Calculated properties

Q: What does HSE06+D3(BJ) give for a Cl dopant on a Te site (next to 3 Al and 1 Cu) in copper aluminium ditelluride (P3m1) (with 5.56% chlorine)?
A: The computed occupied-unoccupied gap is 0.456 eV, the net spin magnetization integrated over the cell is 0.990 Bohr magnetons and the maximum site-projected spin moment is 0.059 Bohr magnetons.

Task: estimate the DFT-LDA result for N on a lattice site (site 1 of 2) in hexagonal graphite (carbon) (with 2.08% nitrogen).
Answer: computed occupied-unoccupied gap 0.000 eV

Q: What does DFT-LDA give for a Si dopant on an In site (site 4 of 6) in In6AlP3Sb4 (Cm) (substituted fraction x = 1/18)?
A: The computed occupied-unoccupied gap is 0.000 eV.

Q: What does DFT (PBE) give for a P dopant on a Si site (next to 4 Si) in ordered Sn0.125Si0.875 (P-43m) (substituted fraction x = 1/28)?
A: The computed occupied-unoccupied gap is 0.000 eV.

Q: What does DFT-LDA give for MgCd2Hg3Te6 (P3m1)?
A: The computed occupied-unoccupied gap is 0.024 eV.

Q: What does DFT-LDA give for a Ge dopant on an Al site in wurtzite aluminium arsenide (with 25% germanium)?
A: The computed occupied-unoccupied gap is 0.000 eV.

Task: estimate the DFT (PBEsol) result for Ga substituting for Cd in NaCdSb (Pnma) (1 in 8).
Answer: computed occupied-unoccupied gap 0.000 eV

Task: estimate the rev-vdW-DF2 result for an In dopant on a Cd site (site 4 of 4) in cadmium mercury telluride (Cd2HgTe3) (Pm) (substituted fraction x = 1/8).
Answer: computed occupied-unoccupied gap 0.000 eV

Task: estimate the DFT-LDA result for a neutral Si vacancy in SiGe (C2/m) (under -1% of biaxial strain in the (11-20) plane ({110} on the underlying cubic axes), 36-atom cell).
Answer: computed occupied-unoccupied gap 0.000 eV

Q: What does GFN1-xTB (tight binding) give for a neutral Si monovacancy (site 6 of 7) in ordered Sn0.0625Si0.4375Ge0.5 (P1) (32-atom simulation cell)?
A: The computed occupied-unoccupied gap is 0.000 eV.

Task: estimate the DFT (PBEsol) result for a neutral Sb vacancy in zinc-blende GaSb (F-43m) (32-atom cell).
Answer: computed occupied-unoccupied gap 0.000 eV

Q: What does DFT-LDA give for a neutral Se monovacancy (site 1 of 3) in ordered GaSe0.75S0.25 (P3m1) (32-atom simulation cell)?
A: The computed occupied-unoccupied gap is 0.293 eV.

Q: What does PBE+D3(BJ) give for chalcopyrite CdSnSb2 (+0.75% biaxial strain in the (001) plane)?
A: The computed occupied-unoccupied gap is 0.048 eV.

Task: estimate the HSE06@PBE result for a neutral H vacancy (next to 1 P) in H4PF (P63mc) (36-atom cell).
Answer: computed occupied-unoccupied gap 3.279 eV, net spin magnetization integrated over the cell 1 Bohr magnetons and maximum site-projected spin moment 0.353 Bohr magnetons

Q: What does DFT (PBEsol) give for Al substituting for In in chalcopyrite CuInSe2 (I-42d) (1 in 8)?
A: The computed occupied-unoccupied gap is 0.000 eV.

Q: What does DFT (PBE) give for a Ge dopant on a P site in Mg2PBr (R3m) (substituted fraction x = 1/7)?
A: The computed occupied-unoccupied gap is 0.000 eV.

Task: estimate the DFT (PBEsol) result for CdHgZn2Se2Te2 (Pm).
Answer: computed occupied-unoccupied gap 0.120 eV

Task: estimate the PBE+D3(BJ) result for In substituting for Mo in WMoSSe3 (P3m1) (1 in 4).
Answer: computed occupied-unoccupied gap 0.000 eV

Q: What does r2SCAN meta-GGA give for a neutral As-on-In antisite (site 2 of 2) in In2Ga3AlAs6 (P1) (24-atom cell)?
A: The computed occupied-unoccupied gap is 0.166 eV.

Task: estimate the DFT-LDA result for a P dopant on a S site (site 1 of 3) in ordered HfS1.5Se0.5 (P3m1) (substituted fraction x = 1/12).
Answer: computed occupied-unoccupied gap 0.000 eV and computed largest gap near EF 0.219 eV

Q: What does PBE+D3(BJ) give for a neutral Zr monovacancy in hafnium zirconium selenide (Hf2ZrSe6) (P-3m1) (36-atom simulation cell) (remark: doubtful: the moment doesn't fit the electron count, so bands are partly filled on this k-mesh)?
A: The computed occupied-unoccupied gap is 0.000 eV.

Task: estimate the PBE0 result for neutral antisite vanadium on the P sublattice (site 2 of 4) in TiVP4O14 (P1) (40-atom simulation cell).
Answer: computed occupied-unoccupied gap 3.693 eV, net spin magnetization integrated over the cell 2 Bohr magnetons and maximum site-projected spin moment 0.803 Bohr magnetons

Task: estimate the HSE03 result for a N dopant on an O site (site 5 of 7) in stannic pyrophosphate (P-1) (substituted fraction x = 1/28).
Answer: computed occupied-unoccupied gap 2.844 eV, net spin magnetization integrated over the cell 1 Bohr magnetons and maximum site-projected spin moment 0.530 Bohr magnetons

Task: estimate the rev-vdW-DF2 result for a Bi dopant on a Sb site (site 4 of 4) in Ge2Sb4Se3Te5 (Pm) (substituted fraction x = 1/8).
Answer: computed occupied-unoccupied gap 0.139 eV